Simulation summary

Ag2Al3 (space group P-1) was studied in r²SCAN, where its permittivity at 633 nm (ε1) equals -26 and its permittivity at 633 nm (ε2) equals 20.

IrPd3Sn4Sr2 (space group #115) was studied in r²SCAN, where its states at the Fermi level per eV per atom of its element (Sr 4d) equals 0.41, its states at the Fermi level per eV per atom of its element (Ir 5d) equals 0.92, its states at the Fermi level per eV per atom of its element (Pd 4d) equals 0.27, its states at the Fermi level per eV per atom of its element (Sn 5s) equals 0.049 and its states at the Fermi level per eV per atom of its element (Sn 5p) equals 0.48.

Mn2Te6Tl2V (space group #12) was studied in r²SCAN+rVV10, where its formation energy equals -0.42 eV/atom.

Cu3FeSe4 (space group #215) was studied in r²SCAN, where its shear modulus equals 18.2 GPa, its Young's modulus equals 46.6 GPa, its Poisson ratio equals 0.28, its density equals 5.53 g/cm³, its hydrostatic bulk modulus equals 35.0 GPa and its universal anisotropy index equals 0.00.

Br8CaMg3 (space group #166) was studied in r²SCAN+rVV10, where its quadrupole coupling size (Mg) equals 1.35 MHz and its highest NQR line (Mg) equals 0.368 MHz.

EuMg2Sb2 (space group #164) was studied in r²SCAN+rVV10, where its bulk over shear modulus equals 1.42, its longitudinal sound speed equals 4.09 km/s, its transverse sound speed equals 2.47 km/s, its mean sound speed equals 2.73 km/s, its Debye temperature equals 264 K and its minimum lattice thermal conductivity equals 0.53 W/(m K).

Within r²SCAN+rVV10, Se8SnZr4 (space group #166) is found to have a formation energy of -1.38 eV/atom.

Within r²SCAN+rVV10 shifted to the HSE06 gap, Al2MnTe4 (space group #121) is found to have a refractive index at long wavelengths of 2.66, an electronic permittivity of 7.06, a refractive index at 589 nm of 2.94, a birefringence at long wavelengths of 0.034, a birefringence at 589 nm of 0.067 and an onset of direct absorption at 1 per μm of 2.38 eV.

Au2CuZn6 (space group #12) was studied in r²SCAN, where its colour CIELAB (L*) equals 90, its colour CIELAB (a*) equals -1, its colour CIELAB (b*) equals 4 and its colour CIELAB (C*) equals 4.

B4CrLa (space group #55) was studied in r²SCAN, where its shear modulus equals 160 GPa, its Young's modulus equals 370 GPa, its Poisson ratio equals 0.15, its density equals 5.89 g/cm³, its hydrostatic bulk modulus equals 178 GPa and its universal anisotropy index equals 0.23.

Within r²SCAN+rVV10, BiGeKTe3 (space group #156) is found to have a hole mass (in the ab plane) of 0.81 m_e and a hole mass (along c) of 3.7 m_e.

Within HSE06, Cl6InKNa2 (space group #146) is found to have a calculated band gap of 5.25 eV.

Hf2ZrNi2Pt2As4 (space group Pm) was studied in r²SCAN, where its calculated band gap with spin-orbit coupling equals 0.00 eV.

Within r²SCAN, HfN3P (space group #15) is found to have a formation energy of -1.23 eV/atom.

LaNiPdZn (space group R3m) was studied in r²SCAN, where its shear modulus equals 28.8 GPa, its Young's modulus equals 77.7 GPa, its Poisson ratio equals 0.35, its density equals 7.95 g/cm³, its hydrostatic bulk modulus equals 85.3 GPa and its universal anisotropy index equals 0.18.

Ba6FGe2N (space group #14) was studied in r²SCAN+rVV10, where its distance to the next valence band equals 0.00 eV.

Within r²SCAN, InYbZn (space group #194) is found to have a states at the Fermi level of 0.68 per eV per atom.

Within r²SCAN+rVV10, Pt2SbSr2 (space group #71) is found to have a mean Bader charge (Sr) of 1.38 e, a mean Bader charge (Pt) of -1.15 e and a mean Bader charge (Sb) of -0.44 e.

C14H24N6O12S2Zn (space group #2) was studied in r²SCAN+rVV10, where its volume equals 8.7 Å³/atom.

Within r²SCAN, AuMg3Zn2 (space group #123) is found to have a resistivity times mean free path along worst axis of 11.2 ×10⁻¹⁶ Ω m².

La8Ag (space group I4/mmm) was studied in r²SCAN, where its formation energy equals 0.02 eV/atom.

Within r²SCAN, AsCaNi (space group #187) is found to have a plasma frequency of 4.70 eV, a rms Fermi velocity of 5.36 ×10⁵ m/s, a resistivity times mean free path of 13.1 ×10⁻¹⁶ Ω m², a lowest plasma frequency of 2.25 eV, a highest plasma frequency of 5.53 eV and a resistivity times mean free path along best axis of 10.1 ×10⁻¹⁶ Ω m².

Within r²SCAN, AlAu4Sr2Zn3 (space group #115) is found to have a plasma frequency of 4.63 eV, a rms Fermi velocity of 6.69 ×10⁵ m/s, a resistivity times mean free path of 16.2 ×10⁻¹⁶ Ω m², a lowest plasma frequency of 3.56 eV, a highest plasma frequency of 5.09 eV and a resistivity times mean free path along best axis of 13.1 ×10⁻¹⁶ Ω m².

Al4Au4Ba (space group #87) was studied in r²SCAN, where its permittivity at 633 nm (ε1) equals -1.7 and its permittivity at 633 nm (ε2) equals 30.